Q: What does HSE06 on r2SCAN geometries give for Sb-substituted InGaZnO4 (R3m, 25% of the In sublattice, 3.1×10²¹ cm⁻³) (ordered uncharged dopants in a crystal with separate gallium and zinc layers, r2SCAN-optimized lattice of the undoped material, spin-orbit effects ignored) (remark: not checked against measurements)?
A: The calculated band gap Eg of the undoped host is 2.996 eV and the calculated occupied–unoccupied gap of the doped cell on the sampled k-grid is 1.661 eV.